DFT results

[r²SCAN] Y2Zr3Si3 (Cmcm), He_i: binding energy of one added He atom = -1.53 eV, volume that one added He atom takes up = 5.9 Å³, change of the cell's net moment with one He atom added = 0.00 μB
[r²SCAN] Nb5Cu4Si4 (I4/m), He_i: binding energy of one added He atom = -4.01 eV, volume that one added He atom takes up = 4.1 Å³, change of the cell's net moment with one He atom added = 0.00 μB
[r²SCAN] CaMgSi2O6 (P-1), interstitial He: binding energy of one added He atom = -0.63 eV, volume that one added He atom takes up = 2.3 Å³, change of the cell's net moment with one He atom added = 0.00 μB
[PBEsol] Ti3Ge (I-4), interstitial He: binding energy of one added He atom = -1.54 eV, volume that one added He atom takes up = 3.8 Å³, change of the cell's net moment with one He atom added = 0.00 μB
[r²SCAN] ZrGeSi2 (Cmcm), He_i: binding energy of one added He atom = -1.29 eV, volume that one added He atom takes up = 3.7 Å³, change of the cell's net moment with one He atom added = 0.00 μB
[r²SCAN] TiNbNiSi2 (Cm), He_i: binding energy of one added He atom = -1.89 eV, volume that one added He atom takes up = 3.5 Å³, change of the cell's net moment with one He atom added = 0.00 μB
[r²SCAN] Ti5N6 (C2/m), He_i: binding energy of one added He atom = -1.08 eV, volume that one added He atom takes up = 2.3 Å³, change of the cell's net moment with one He atom added = 0.00 μB
[r²SCAN] Ti5Nb5Ge6 (Amm2), He_i: binding energy of one added He atom = -2.11 eV, volume that one added He atom takes up = 4.3 Å³, change of the cell's net moment with one He atom added = 0.00 μB